[HSE06 on r²SCAN+rVV10 geometries] zinc blende GaN co-doped with 12.5% Mg and 12.5% Sn on the cation sites, no applied stress, one SQS realization with cell contents Ga36Mg6Sn6N48 (remark: not checked against measurements): energy relative to the wurtzite phase = 2.7 meV per formula unit
[B3LYP-D4/C-PCM] the third intermediate in the aqueous cleavage of the Si-N bond of Si(NH2)2(OH)-NH2 (a cluster model of silicon nitride) by H3PO4 with H3O⁺, 3 further explicit waters, etchant at 1 mol/L, its parts already together, associative path; at this point: adduct: Si(central)–N(leaving) bond length = 1.948 Å
[PBE0-D3(BJ)//ωB97X-D3(BJ)] reactant complex of the gas-phase addition MoO2(acac)2 + BH3 → MoH(O)(BH2O)(acac)2, singlet; acac: acetylacetonate (remark: not checked against measurements): enthalpy relative to the separated reactants at 298 K = -92.9 kJ mol⁻¹
[HSE06 on r²SCAN geometries] non-crystalline Ga-Zn oxide of metal composition Ga:Zn = 1:2, Zn atom (neighbours O at 1.97 and 1.97 Å; H at 1.62 Å; nearest metal Ga at 2.74 Å; 1.22 Å from the defect) at an O vacancy holding one H (charge 0; as H on metal; the missing O was bonded to 1 Ga and 2 Zn; nearest metals Zn at 1.2 Å, Ga at 1.7 Å, Zn at 2.5 Å, Zn at 3.3 Å and Ga at 3.4 Å) (remark: a learned potential made the glass; it may ionize in a larger cell; this form is never the stable one in HSE06): s-channel spin population in the atom's projector augmented-wave sphere = 0.012 electrons, α minus β p-electron population in the atom's PAW sphere = 0.053 electrons, d-orbital spin population in the atom's PAW sphere = 0.015 electrons
[HSE06 on r²SCAN geometries] amorphous 2:3:1 indium-gallium-zinc oxide, Ga atom (neighbours O at 1.81, 1.85 and 1.85 Å; nearest metal In at 2.97 Å; 1.63 Å from the defect) at an O vacancy with one H 2.3 Å away (charge 0; as H on metal; the missing O was bonded to 2 In and 1 Ga; the metals nearest to the vacant site are Ga at 1.6 Å, In at 1.9 Å, In at 3.3 Å, In at 3.4 Å and Ga at 3.6 Å) (remark: a learned potential made the glass; this form is never the stable one in HSE06): s-channel spin population in the atom's projector augmented-wave sphere = 0.051 electrons, α minus β p-electron population in the atom's PAW sphere = 0.080 electrons, d-orbital spin population in the atom's PAW sphere = 0.018 electrons
[TASK] C_i near the SiO2/4H-SiC(1-100) interface, 6.2 Å into 4H-SiC from interface 2, bonded to 1 C + 2 Si at charge +2 and to 4 Si at charge -2 (remark: one site in one model; its depth differs with its charge; the same calculation in HSE06 missed its lab check): Fermi level above the 4H-SiC VBM at which charge states 0 and -1 have equal formation energy = 1.98 eV
[detailed balance with unit sticking on r²SCAN+rVV10//rev-vdW-DF2] AlCl2F adsorbed on Al-terminated Ni2Al3(10-11) (remark: the same calculation in rev-vdW-DF2 missed its lab check on binding energies): log10(k_des/s⁻¹) at 200 °C = -11.5, log10(k_des/s⁻¹) at 300 °C = -6.6, log10(k_des/s⁻¹) at 400 °C = -3.2
[r²SCAN+rVV10] MgCl2 surface with (10-14) orientation, top Mg atom (originally bonded to 5 Cl) carrying 2 SCH3 (the surface has 2 Cl fewer), periodic surface cell, 1.56 nm² in area: Bader atomic charge of Mg = 1.72 e, combined Bader charge of the ligands = -1.66 e, outward movement of the Mg atom = 0.05 Å, shortest Mg–surface bond length = 2.41 Å, number of unbroken bonds between the Mg atom and the surface = 3
[rev-vdW-DF2//r²SCAN+rVV10] otherwise clean InN(11-20) surface, reaction Cl* + H* → HCl(g) (recombinative desorption) at two bonded surface atoms (In-Cl and N-H), slab model with a 1.40 nm² lateral cell (remark: not checked against measurements): ΔE_rxn (separated products) = 2.41 eV
[RPBE//rev-vdW-DF2] RuH2(PF3)4* dissociation to RuH2(PF3)3* and PF3* on the Al-terminated RuAl(100) surface at a precoverage of 13.6 H nm⁻², slab area 1.61 × 10⁻¹⁴ cm² per cell (remark: only an estimate, as no saddle converged; the clean surface's value is doubtful): coverage-induced shift of the transition-state energy from its clean-surface value, both relative to the gas phase = 0.41 eV
[B2GP-PLYP-D3(BJ)//ωB97X-D3(BJ)] gas-phase dissociative electron attachment e⁻ + Ti(SiH3)(NMe2)3 → Ti(NMe2)3 + SiH3⁻ (remark: not checked against measurements): E_th (thermochemical, 0 K) = 1.47 eV
[r²SCAN+rVV10 on rescaled rev-vdW-DF2 geometries] ferromagnetic Co(0001) with subsurface interstitial N, most favorable subsurface site in the top 2.15 Å for the most weakly adsorbed atom at a coverage of 10.5 N atoms per nm² (5 per supercell), the rest left on the surface (remark: the same calculation in rev-vdW-DF2 missed its lab check on pure metals; metastable, as a structure with another adatom moved lies lower): energy relative to the adsorbed state N* = -0.25 eV
[r2SCAN] amorphous InGaZnO4 of low density (4.75 g/cm³), In atom (bonded to 4 O and 1 H; to 5 O without the defect; 2.26 Å from the defect) at an O vacancy holding one H (charge +1; as H on metal; the missing O was bonded to 2 In and 1 Ga; nearest metals Ga at 1.7 Å, In at 2.2 Å, In at 2.3 Å, Ga at 3.0 Å and Zn at 3.1 Å) (remark: not checked against measurements; a learned potential made the glass; without the cell's charged background, about 0.2 eV higher per unit of positive charge; with the core hole its sign may differ): In 1s BE shift (initial state only) vs. mean In BE of the defect-free film = 0.41 eV, initial-state chemical shift of the In 1s XPS binding energy from the same atom's defect-free value = 0.61 eV
[r2SCAN] ScAl (Pm-3m), La migration by the vacancy mechanism, starting from La on Al's site and a vacancy of Al, whose lowest pair has La moved to Sc's site: lanthanum Bader net charge in the minimum-energy state = 0.58 e, magnetic moment of La in the lowest-energy state = 0.04 Bohr magnetons, relaxation volume in the lowest-energy state = 21.6 Å³, shortest La-Sc distance in the lowest-energy state = 2.89 Å, shortest La-Al distance in the lowest-energy state = 2.99 Å
[HISS] regular Si-Si bond near the SiO2/relaxed Si0.75Ge0.25(001) interface, z = 0.7 Å into Si0.75Ge0.25, with z = 0 at interface 2, site surrounded by 1 O and 3 Si nearest neighbours (remark: one site in one model; shallow levels aren't counted): stable charge state across the Si0.75Ge0.25 band gap = 0.00 e
[rev-vdW-DF2//r²SCAN+rVV10] originally adsorbate-free NiSi(010) (space group setting Pnma, shortest cell edge b) after an uptake of 14.2 O atoms/nm², reaction H2O(g) → O(surface) + H2(g), periodic surface cell, 1.13 nm² in area (remark: not checked against measurements; a rebuilt layer, which a real surface needn't reach; the starting surface has a lower form): coverage-averaged reaction energy, 0 → this coverage = -1.49 eV
[optB88-vdW//rev-vdW-DF2] Al(CH3)2BrCl(ads) → Al(CH3)2Br(ads) + Cl(ads) on Al-terminated D023-ZrAl3(110) (remark: the same calculation in rev-vdW-DF2 missed its lab check): activation energy (E_a) relative to the adsorbed reactant state = 0.49 eV
[ωB97X-D3(BJ)] the transition state of the gas-phase protolysis TaI5 + CH3CH(CH3)OH → Ta(CH3CH(CH3)O)I4 + HI, singlet path: length of the forming H–I bond = 1.74 Å, Mayer bond order of the forming H-I bond = 0.72
[HSE06 ΔSCF on r²SCAN+rVV10 geometries] pristine β-Ga2O3(010), surface Ga atom (bonded to H and 3 O; 0.1 Å above the adsorbate-free surface's top heavy atom) beside the adsorbed product of the step H2 → H* + H* (H2 dissociates at a bond to H), surface coverage 0.73 nm⁻² (remark: its lab check passed, but had no case like this; the surface is metastable, as it has a lower form; the product may have lower forms): gallium 2p3/2 core-electron binding energy shift (ΔCEBE) from the same level in the substrate = 0.02 eV
[harmonic transition-state theory on rev-vdW-DF2] surface reaction Rh(CH2CHCH2)(CO)2(ads) → Rh(CO)2(ads) + CH2CHCH2(ads) on NH-covered Rh(211) (7.5 NH per nm²), slab area 1.07 × 10⁻¹⁴ cm² per cell (remark: this method missed its lab check on clean surfaces' barriers; the layer rearranges into a higher form than its reference, and a lower one may exist; may be too fast, as any rise to the separated fragments isn't counted): log₁₀ of the forward rate constant k_f (s⁻¹) at 200 °C = 8.5, log₁₀ of the forward rate constant k_f (s⁻¹) at 300 °C = 9.4, log₁₀ of the forward rate constant k_f (s⁻¹) at 400 °C = 10.0, base-10 logarithm of the reaction probability per incident gas molecule at 300 °C, if not blocked by the layer = 0.0
[RPBE ΔSCF on r²SCAN+rVV10 geometries] bare CoSi2(111), ending in a Si-Co-Si trilayer, Cl atom (bonded to Si of the surface) of reacted WCl6 (split into Cl5W (on Co and Si) and Cl (on Si)), coverage 0.91 per nm² (remark: not checked against measurements; other products may be lower): ΔBE(Cl 2p3/2) vs. Cl bonded to W in WCl6(g) (adsorbate-free surface work function Φ added) = -2.22 eV
[HSE06] self-trapped holes (a peroxide at charge +2) in amorphous Ga-Zn oxide (Ga:Zn = 5:1), mean of sites at the valence band edge, Fermi level at the conduction band edge, with respect to the perfect film (remark: a learned potential made the glass; not checked against measurements, and a related check on crystals missed): E_f (q = +2) = 5.11 eV
[r²SCAN+rVV10] Y-doped m-HfO2 (P21/c), 6.25 cat% Y, with 1.56% compensating O vacancies, epitaxially strained to the (001) plane of the polar phase at -3% biaxial strain, in its own lowest-energy orientation, single Hf30Y2O63 SQS (remark: not checked against measurements): energy referenced to the polar Pca21 film = -22.7 meV per formula unit
[r2SCAN] wurtzite GaN (#186), defect pair of an arsenic-on-nitrogen substitution and the gallium self-interstitial, energetically preferred configuration in each charge state (remark: not checked against measurements): ΔV_rel (q = +1, E_F = E_V) = 38.1 Å³, V_rel (q = +1, E_F = CBM) = 43.8 Å³, slope of defect formation energy vs. (001) biaxial tensile strain, charge state +1, Fermi level at VBM = -782 meV/%, strain sensitivity of the defect formation energy under [100] uniaxial tensile stress, signed minimum over orientations (q = +1, Fermi level at VBM) = -309 meV/%, upper limit over orientations of the formation energy vs. tensile strain slope, uniaxial stress along [100], charge +1, Fermi energy at the valence band edge = -174 meV/%